5-layer stack of BN in Ab Bc Cb Bc Ca stacking, stacking sequence read from the bottom up, capital letters denote anions by rev-vdW-DF2 (remark: not checked against measurements) => unit-cell parameter frozen at the single-layer value 2.509 Å, areal binding energy per interlayer interface 21.24 meV/Å^2, potential step ΔV (upper minus lower vacuum) 276.4 mV, out-of-plane dipole moment per unit area P_2D (positive upward) 2.447 pC/m